Simulation summary

r2SCAN predicts that barium metasilicate [C2/c] has a percent change of axes for 1 percent of volume (a) of 0.45, a percent change of axes for 1 percent of volume (b) of 0.42 and a percent change of axes for 1 percent of volume (c) of 0.19.
r2SCAN+U predicts that AlMnO₅Si [Pnnm] has a percent change of axes for 1 percent of volume (a) of 0.48, a percent change of axes for 1 percent of volume (b) of 0.33 and a percent change of axes for 1 percent of volume (c) of 0.18.
r2SCAN gives bismuth indate [Pna2₁] a percent change of axes for 1 percent of volume (a) of 0.05, a percent change of axes for 1 percent of volume (b) of 0.26 and a percent change of axes for 1 percent of volume (c) of 0.69.
r2SCAN gives ErTc2 [P63/mmc] (remark: In frozen waves, with the same functional and other k-points, the mode nearest to the one at 44 cm⁻¹ lies at 57, so that frequency is doubtful) a percent change of axes for 1 percent of volume (a) of 0.33 and a percent change of axes for 1 percent of volume (c) of 0.35.
r2SCAN gives N₆Nb₅ [P6₃/mcm] a percent change of axes for 1 percent of volume (a) of 0.34 and a percent change of axes for 1 percent of volume (c) of 0.32.
r2SCAN predicts that orthorhombic cadmium diphosphide has a percent change of axes for 1 percent of volume (a) of 0.27, a percent change of axes for 1 percent of volume (b) of 0.35 and a percent change of axes for 1 percent of volume (c) of 0.39.
r2SCAN predicts that Al(SO4)(OH) [C2/c] has a percent change of axes for 1 percent of volume (a) of 0.11, a percent change of axes for 1 percent of volume (b) of 0.61 and a percent change of axes for 1 percent of volume (c) of 0.18.
r2SCAN+rVV10 gives CaSn2Te3 [Immm] a percent change of axes for 1 percent of volume (a) of 0.34, a percent change of axes for 1 percent of volume (b) of 0.33 and a percent change of axes for 1 percent of volume (c) of 0.32.
r2SCAN predicts that CsF₁₀In₃ [Pmma] has a percent change of axes for 1 percent of volume (a) of 0.46, a percent change of axes for 1 percent of volume (b) of 0.12 and a percent change of axes for 1 percent of volume (c) of 0.42.
r2SCAN+rVV10 predicts that dibarium nitride [R3̄m] has a percent change of axes for 1 percent of volume (a) of 0.27 and a percent change of axes for 1 percent of volume (c) of 0.47.
r2SCAN predicts that Cu₃O₅Sr₂ [Cmmm] has a percent change of axes for 1 percent of volume (a) of 0.20, a percent change of axes for 1 percent of volume (b) of 0.16 and a percent change of axes for 1 percent of volume (c) of 0.63.
r2SCAN predicts that O₅Pr₂S₂Ti₂ [I4/mmm] has a percent change of axes for 1 percent of volume (a) of 0.23 and a percent change of axes for 1 percent of volume (c) of 0.54.